{"compound": "PW", "space_group": "I4_1md, no. 109", "method": "r2SCAN", "shear modulus [GPa]": 129, "Young's modulus [GPa]": 332}
{"compound": "AlCu2GaS4", "space_group": "I-4, no. 82", "method": "r2SCAN", "shear modulus [GPa]": 39, "Young's modulus [GPa]": 101}
{"compound": "Pd3S8", "space_group": "R-3, no. 148", "method": "r2SCAN", "shear modulus [GPa]": 21, "Young's modulus [GPa]": 58}
{"compound": "O8S2Te", "space_group": "C2/c, no. 15", "method": "r2SCAN+rVV10", "shear modulus [GPa]": 11, "Young's modulus [GPa]": 27}
{"compound": "La4O19Os6", "space_group": "I23, no. 197", "method": "r2SCAN", "shear modulus [GPa]": 66, "Young's modulus [GPa]": 171}
{"compound": "CuPtO3", "space_group": "C2/m", "method": "r2SCAN+U", "shear modulus [GPa]": 67, "Young's modulus [GPa]": 180}
{"compound": "Al9C16Zr10", "space_group": "P6_3/mmc, no. 194", "method": "PBEsol", "shear modulus [GPa]": 162, "Young's modulus [GPa]": 385}
{"compound": "AuBi2Cs2Y", "space_group": "Ibam, no. 72", "method": "r2SCAN", "shear modulus [GPa]": 6, "Young's modulus [GPa]": 15}
{"compound": "Nb3O16Sc4Ta", "space_group": "Pmm2, no. 25", "method": "r2SCAN", "shear modulus [GPa]": 95, "Young's modulus [GPa]": 247}
{"compound": "Ga2SSi", "space_group": "I-42d, no. 122", "method": "r2SCAN", "shear modulus [GPa]": 41, "Young's modulus [GPa]": 102}
{"compound": "F2Sr2Zn", "space_group": "I4/mmm, no. 139", "method": "r2SCAN", "shear modulus [GPa]": 17, "Young's modulus [GPa]": 43}
{"compound": "Mo5O8Sn", "space_group": "P2_1/c, no. 14", "method": "r2SCAN", "shear modulus [GPa]": 92, "Young's modulus [GPa]": 234}